Mg3CdTe4 (P-43m) / r2SCAN+rVV10 / cell volume per atom: 33.7 Å³ per atom